DFT-HSE06 gives the La_Al–V_O complex in sapphire (Al2O3) (charge -1, spin 1/2, about C1 symmetry, nucleus: O with 3 Al at 1.79 to 1.90 Å and 1 La at 2.45 Å, 2.45 Å from the atom with the most spin) a Np↑ − Np↓ in the atom's PAW sphere of 0.019 electrons.